Simulation summary

With PBEsol+SOC, we obtain for tetragonal Mn2PtPdNi2 [P4/mmm] a near-Fermi-level density of states (DOS, window half-width ≈ 0.2 eV) of 1.027 states/eV per atom, a largest single-site spin moment (m_max) of 3.557 μ_B and a maximum on-site orbital magnetic moment (absolute value) of 0.041 μ_B. Calculations on rhombohedral ordered LaAs0.8Sb0.2 [R-3m] with DFT (PBEsol) yield a near-Fermi-level density of states (DOS, window half-width ≈ 0.2 eV) of 0.169 states/eV per atom. With HSE06 hybrid DFT, we obtain for tetragonal ZnRhSi2 [P4/nmm] ([010] axis strained uniaxially by +1.5%) a near-Fermi-level density of states (DOS, window half-width ≈ 0.2 eV) of 0.242 states/eV per atom, a ΔE vs. the undeformed cell of 0.433 meV per atom and a tension-positive uniaxial stress of 0.191 GPa. Calculations on rhombohedral CoCuAl5 [R3m] with DFT (PBEsol) yield a near-Fermi-level density of states (DOS, window half-width ≈ 0.2 eV) of 0.431 states/eV per atom, a spin polarization near the Fermi level of -13.48 % and a largest single-site spin moment (m_max) of 0.519 μ_B. Calculations on InGa3N3Sb [Cm] (+1.2% biaxial strain in the (001) plane) with DFT (PBEsol) (remark: doubtful) yield a near-Fermi-level density of states (DOS, window half-width ≈ 0.2 eV) of 0.172 states/eV per atom and a ΔE vs. the undeformed cell of 1.284 meV per atom. With PBEsol+SOC, we obtain for orthorhombic Sc2Ir2Zn [Immm] a near-Fermi-level density of states (DOS, window half-width ≈ 0.2 eV) of 0.548 states/eV per atom. With r2SCAN meta-GGA, we obtain for tetragonal LaRhNiSnSb [P4/nmm] (biaxial ε∥ = -1%, (100) plane) a near-Fermi-level density of states (DOS, window half-width ≈ 0.2 eV) of 0.614 states/eV per atom, a ΔE vs. the undeformed cell of 2.787 meV per atom and an average in-plane stress (tensile positive) of -2.128 GPa. With SCAN, we obtain for tetragonal Fe7GaN2 [P4/mmm] a near-Fermi-level density of states (DOS, window half-width ≈ 0.2 eV) of 0.519 states/eV per atom, a spin polarization near the Fermi level of -64.46 % and a largest single-site spin moment (m_max) of 3.064 μ_B. With HSE06 hybrid DFT, we obtain for tetragonal NbMo7 [P4/mmm] a near-Fermi-level density of states (DOS, window half-width ≈ 0.2 eV) of 0.383 states/eV per atom. With vdW-DF, we obtain for TiMoSe4 [P2/m] a near-Fermi-level density of states (DOS, window half-width ≈ 0.2 eV) of 0.626 states/eV per atom. With r2SCAN meta-GGA, we obtain for rhombohedral Zr5Zn2C3 [R-3m] a near-Fermi-level density of states (DOS, window half-width ≈ 0.2 eV) of 0.517 states/eV per atom. Calculations on hexagonal ScCu2Al3 [P6/mmm] with r2SCAN+SOC yield a near-Fermi-level density of states (DOS, window half-width ≈ 0.2 eV) of 0.261 states/eV per atom.